ZnCd5S2Te4 (P3m1, no. 156); SOGGA; V/N: 29.5 Å³ per atom